Simulation summary

Mg_Al + V_N complex at the (112̄0)-plane 180° domain wall in wurtzite AlN, armchair inversion domain wall, net defect charge +2, positions (0.333, 0.667, 0) and (-0.333, 0.333, 0) in the non-polar parent unit cell, 107 Å² of wall per defect pair by r2SCAN+rVV10 -> shortest magnesium bond at the most stable domain-wall position 1.95 angstrom, Q_B(Mg), lowest-energy site at the wall 1.66 e, min. Mg bond length (preferred domain) 1.95 angstrom, Bader charge on Mg in the energetically favoured domain 1.66 e